crystal, case, theory, remark, result
"methylated amorphous SiO2 (a model of SiOCH), with 2.8 Si-CH3 and 1.4 OH per nm², carrying the product of Ru(chd)(CO)3 → Ru(chd)(CO)2* + CO", "reaction Ru(chd)(CO)2* + H2 → Ru(chd)(CO)2(H2) (which leaves the surface), simulation cell cross-section 1.45 nm²", ωB97M-V//r2SCAN+rVV10, not checked against measurements; one patch of a glass that a learned potential made; the slab may have a lower form, ΔE‡ (from the adsorbed state) 0.40 eV; ETS relative to the separated reactants 0.30 eV; energy of the adsorbed products relative to the separated reactants -0.41 eV; energy of the separated products relative to the separated reactants 0.17 eV; desorption energy of the gaseous by-product 0.59 eV
F-Si(110) surface with each top Si atom singly terminated, "etch step (*Si)SiF3 + *Si-F → *Si-*Si + SiF4(g) (SiF4 leaving, with a neighbour's F; once the site has reacted with 2 F2), supercell cross-section 1.25 nm²", rev-vdW-DF2//r2SCAN+rVV10, r2SCAN+rVV10 missed its lab check on barriers; a higher saddle may lie on the way; the saddle covers only a later part of the step, energy barrier 1.07 eV